Simulation summary

## [Co(HO2)3(H2O)3]− in water, octahedral, quartet, ligand bound by 3 O, protonated at O ×3; ligand, in any protonation state: peroxide
B3LYP-D4/C-PCM with 12 explicit outer waters results
mean bond length from Co to the ligand's O: 2.066 Å
mean bond length from Co to water: 2.202 Å
number of hydrogen bonds donated to the outer waters: 5
number of hydrogen bonds accepted from the outer waters: 8